Calculated properties

At the r²SCAN molecular dynamics level, a knocked-on hafnium atom in HfO$_{2}$ (monoclinic baddeleyite structure, axes a < b < c, β = 99°, bonded to 7 O, 192-atom cell at 0 K, kicked about 3° off [100], 33° from pointing at a bonded neighbour, on a line that passes 1.1 Å from the O atom 1.7 Å ahead) shows a farthest excursion of the struck atom (after a recoil of 11.9 eV) of 1.60 Å, a farthest excursion of the struck atom (after a recoil of 17.2 eV) of 2.42 Å, a farthest excursion of the struck atom (after a recoil of 20.6 eV) of 2.60 Å, a farthest excursion of the struck atom (after a recoil of 24.8 eV) of 2.80 Å, a farthest excursion of the struck atom (after a recoil of 29.7 eV) of 3.01 Å and a farthest excursion of the struck atom (after a recoil of 35.7 eV) of 3.22 Å.
At the r²SCAN molecular dynamics level, a knocked-on silicon atom in cubic Si (Fd-3m, cubic) ([1 0.31 -0.38] recoil in a 144-atom cell at 0 K, 4-fold Si coordination, launched 56° from the vector to a bonded neighbour, initial line of flight passing 0.2 Å from the Si atom 4.5 Å ahead) shows a farthest excursion of the struck atom (after a recoil of 17.2 eV) of 4.70 Å.
According to r²SCAN molecular dynamics, a knocked-on aluminum atom in Al$_{2}$O$_{3}$ (corundum structure, PKA coordinated by 6 O, 190-atom supercell at 0 K, recoil direction [1 -0.81 -0.19 -0.49], 39° from the direction to a bonded neighbor, impact parameter 0.7 Å with the Al atom 3.1 Å ahead) has a farthest excursion of the struck atom (after a recoil of 11.9 eV) of 1.58 Å, a farthest excursion of the struck atom (after a recoil of 14.3 eV) of 1.71 Å, a farthest excursion of the struck atom (after a recoil of 17.2 eV) of 1.83 Å, a farthest excursion of the struck atom (after a recoil of 20.6 eV) of 1.96 Å, a farthest excursion of the struck atom (after a recoil of 24.8 eV) of 2.09 Å and a farthest excursion of the struck atom (after a recoil of 29.7 eV) of 2.21 Å.
According to r²SCAN molecular dynamics, a knocked-on silicon atom in hexagonal SiC (P6$_{3}$mc, hexagonal) (4H, [0 1 -1 0.21] PKA from one of the symmetry-inequivalent sites, CN = 4 (C), 192-atom box, 0 K, 68° off a NN direction, impact parameter b = 1.7 Å for Si at 2.6 Å downrange) has a farthest excursion of the struck atom (after a recoil of 11.9 eV) of 1.69 Å, a farthest excursion of the struck atom (after a recoil of 14.3 eV) of 1.90 Å, a farthest excursion of the struck atom (after a recoil of 17.2 eV) of 2.15 Å, a farthest excursion of the struck atom (after a recoil of 20.6 eV) of 2.47 Å, a farthest excursion of the struck atom (after a recoil of 22.6 eV) of 2.71 Å and a farthest excursion of the struck atom (after a recoil of 24.8 eV) of 3.88 Å.
At the r²SCAN molecular dynamics level, a knocked-on germanium atom in cubic ordered Si$_{0.5}$Ge$_{0.5}$ (F-43m, cubic) (T = 0 K, N = 144 atoms, CN = 4 (Si), PKA direction [0.75 0.4 1], 54° off the PKA→Si bond vector, impact parameter b = 1.3 Å to Ge 3.7 Å ahead) shows a farthest excursion of the struck atom (after a recoil of 6.91 eV) of 2.08 Å, a farthest excursion of the struck atom (after a recoil of 8.29 eV) of 2.39 Å, a farthest excursion of the struck atom (after a recoil of 9.95 eV) of 2.81 Å, a farthest excursion of the struck atom (after a recoil of 11.9 eV) of 3.41 Å, a farthest excursion of the struck atom (after a recoil of 14.3 eV) of 5.14 Å and a farthest excursion of the struck atom (after a recoil of 17.2 eV) of 5.44 Å.
According to r²SCAN molecular dynamics, a knocked-on silicon atom in Si$_{3}$N$_{4}$ (β-Si$_{3}$N$_{4}$ lattice, 182 atoms, T = 0 K, primary knock-on atom with 4 bonds to N, launched along [-0.23 -0.31 0.54 1] at 41° to the vector to a bonded neighbour, aimed to miss the N atom 3.8 Å ahead by 0.8 Å) has a farthest excursion of the struck atom (after a recoil of 35.7 eV) of 2.59 Å, a farthest excursion of the struck atom (after a recoil of 42.8 eV) of 2.94 Å, a farthest excursion of the struck atom (after a recoil of 51.4 eV) of 3.48 Å, a farthest excursion of the struck atom (after a recoil of 56.3 eV) of 4.03 Å and a farthest excursion of the struck atom (after a recoil of 61.6 eV) of 4.45 Å.
According to r²SCAN molecular dynamics, a knocked-on oxygen atom in cubic MgO (Fm-3m, cubic) (184-atom cell, T = 0 K, struck atom bound to 6 Mg atoms, initial momentum tilted about 3° from [111] and 53° from the direction of a bonding partner, Mg atom 3.6 Å forward along the recoil axis at a lateral offset of 0.2 Å) has a farthest excursion of the struck atom (after a recoil of 35.7 eV) of 2.55 Å, a farthest excursion of the struck atom (after a recoil of 42.8 eV) of 2.64 Å, a farthest excursion of the struck atom (after a recoil of 51.4 eV) of 2.72 Å, a farthest excursion of the struck atom (after a recoil of 61.6 eV) of 2.80 Å, a farthest excursion of the struck atom (after a recoil of 67.5 eV) of 3.19 Å and a farthest excursion of the struck atom (after a recoil of 74 eV) of 3.19 Å.